Simulation summary

With DFT (r2SCAN), we obtain for an In atom (bonded to 5 O; 3.09 Å from the defect) at interstitial H (charge -1; as H on metal; nearest metals Zn at 1.6 Å, Zn at 2.6 Å, Ga at 2.7 Å, Zn at 3.1 Å and In at 3.1 Å) in low-density a-InGaZnO4 (ρ = 5.24 g/cm³) (remark: such values missed their lab check, which had only other elements; a learned potential made the glass; usually not the lowest form at this charge) a ¹¹⁵In quadrupole coupling C_Q (eQV_zz/h) of 165 MHz and an electric-field-gradient (EFG) asymmetry η of 0.75.